{"compound": "Zr3IrAl3", "space_group": "Cmcm, no. 63", "method": "DFT-r2SCAN", "width of the energy range where the principal components of Re ε differ in sign [eV]": 0.00, "average interband contribution to Im(ε) in the 800–2500 nm range": 33}
{"compound": "Zr5Fe4Au", "space_group": "P4/mmm, no. 123", "method": "DFT-r2SCAN", "maximum ρλ over the transport axes [×10⁻¹⁶ Ω m²]": 51.1}
{"compound": "copper chromium diselenide", "space_group": "R3m, no. 160", "method": "r2SCAN shifted to the HSE06 gap", "calculated onset energy in excess of the band gap Eg [eV]": 0.75, "direct-transition absorption onset at α = 10 × 10⁴ cm⁻¹ [eV]": 1.81, "α_dir(589 nm) [per μm]": 20, "photovoltaic efficiency limit of a 0.5 μm film from direct optical transitions [%]": 13.2}
{"compound": "Sr2CaIr", "space_group": "Pnma, no. 62", "method": "DFT-r2SCAN", "mean Bader charge on strontium atoms [e]": 1.08, "mean Bader charge on calcium atoms [e]": 0.86, "mean Bader charge on iridium atoms [e]": -3.03}
{"compound": "InBi", "space_group": "Fm-3m", "method": "r2SCAN+rVV10", "real part of the dielectric function at 633 nm": -33, "dielectric loss factor ε″ at 633 nm wavelength": 23}
{"compound": "Y2MgMnO6", "space_group": "P21/c, no. 14", "method": "r2SCAN+U", "linear pressure coefficient of Eg [meV/GPa]": 30.8, "calculated bandgap volume deformation potential αV [eV]": -5.57, "calculated change in the smallest direct energy gap per unit volumetric strain [eV]": -4.18, "d ln μ/d ln V of the magnetic moment μ": 0.38, "K [GPa]": 181}
{"compound": "SrRh12B6", "space_group": "R-3m, no. 166", "method": "DFT-r2SCAN", "minimum rhodium–boron bond distance d_min [angstrom]": 2.21, "minimum strontium–rhodium bond distance d_min [angstrom]": 3.33}
{"compound": "Sr3Zn4In2", "space_group": "C2/m, no. 12", "method": "DFT-r2SCAN", "wavelength of the reflectance dip [nm]": 410, "reflectivity at the dip [%]": 40}
{"compound": "Tb5Dy3N8", "space_group": "R-3m", "method": "DFT-r2SCAN", "minimum dysprosium–nitrogen bond distance d_min [angstrom]": 2.45, "minimum terbium–nitrogen bond distance d_min [angstrom]": 2.46}
{"compound": "ZnF3", "space_group": "R-3c, no. 167", "method": "DFT-r2SCAN", "number of electrons in occupied 3d states per Zn atom": 9.7, "occupied Zn 3d band center relative to the Fermi level [eV]": -4.54, "number of electrons in occupied 2p states per F atom": 5.6, "occupied F 2p band center relative to the Fermi level [eV]": -1.94}
{"compound": "NbPdGa", "space_group": "P63/mmc, no. 194", "method": "DFT-r2SCAN", "⟨V_Bader⟩(Nb) [Å^3]": 14.5, "⟨V_Bader⟩(Pd) [Å^3]": 18.3, "⟨V_Bader⟩(Ga) [Å^3]": 14.2}
{"compound": "SrO3", "space_group": "Aea2, no. 41", "method": "DFT-r2SCAN", "compression modulus [GPa]": 65}
{"compound": "Zr4Ru7Si6", "space_group": "Im-3m, no. 229", "method": "DFT-r2SCAN", "Im ε_inter at ħω = 0.5 eV": 44, "Im ε_inter at ħω = 0.75 eV": 44, "Im ε_inter at ħω = 1 eV": 21, "Im ε_inter at ħω = 1.25 eV": 19, "Im ε_inter at ħω = 1.5 eV": 17, "Im ε_inter at ħω = 2 eV": 33}
{"compound": "BaPd4O8", "space_group": "R-3m, no. 166", "method": "DFT-r2SCAN", "in-plane (ab) hole effective mass [m_0]": 3.6, "hole effective mass along [001] [m_0]": 36}
{"compound": "Sc3GaAl2", "space_group": "P4/mmm, no. 123", "method": "DFT-r2SCAN", "Drude plasma frequency [eV]": 3.49, "rms band velocity at the Fermi level [×10⁵ m/s]": 4.84, "product of resistivity and mean free path [×10⁻¹⁶ Ω m²]": 21.0, "minimum plasma frequency [eV]": 3.45, "largest principal plasma frequency [eV]": 3.51, "best-axis ρλ [×10⁻¹⁶ Ω m²]": 20.7}
{"compound": "VRu5Ga4", "space_group": "P4/mmm, no. 123", "method": "DFT-r2SCAN", "compression modulus [GPa]": 237}
{"compound": "TiNiRhPd", "space_group": "Pmmm", "method": "DFT-r2SCAN", "real part of the dielectric function at 633 nm": 10, "dielectric loss factor ε″ at 633 nm wavelength": 55}
{"compound": "AuInSb2", "space_group": "P2/m", "method": "r2SCAN+rVV10", "reflectivity at 450 nm [%]": 75, "reflectivity at 550 nm [%]": 76, "reflectivity at 633 nm [%]": 75, "reflectivity at 650 nm [%]": 75}
{"compound": "LiMn5CoP4", "space_group": "Amm2, no. 38", "method": "DFT-r2SCAN", "saturation magnetic polarisation Js [T]": 1.02, "spin polarization at the Fermi level [%]": -8}
{"compound": "Ti6NSe2", "space_group": "C2/m", "method": "DFT-r2SCAN", "mean Bader charge on titanium atoms [e]": 0.88, "mean Bader charge on nitrogen atoms [e]": -1.92, "mean Bader charge on selenium atoms [e]": -1.69}
{"compound": "VZn3", "space_group": "P4/mmm, no. 123", "method": "DFT-r2SCAN", "number of electrons in occupied 3d states per V atom": 4.4, "occupied V 3d band center relative to the Fermi level [eV]": -1.36, "number of electrons in occupied 3d states per Zn atom": 10, "occupied Zn 3d band center relative to the Fermi level [eV]": -7.42}
{"compound": "Y2Sc4Se9", "space_group": "P-3c1, no. 165", "method": "r2SCAN+rVV10", "yttrium electric field gradient (Vzz) [×10²¹ V/m²]": 0.76, "(Vxx − Vyy)/Vzz at the Y site": 0.00}
{"compound": "BaIn2Si2", "space_group": "Cmcm", "method": "DFT-r2SCAN", "compression modulus [GPa]": 50}
{"compound": "NaIn(AsO4)F", "space_group": "C2/c", "method": "DFT-r2SCAN", "⟨V_Bader⟩(Na) [Å^3]": 8.9, "⟨V_Bader⟩(In) [Å^3]": 11.2, "⟨V_Bader⟩(As) [Å^3]": 7.7, "⟨V_Bader⟩(O) [Å^3]": 16.5, "⟨V_Bader⟩(F) [Å^3]": 13.6}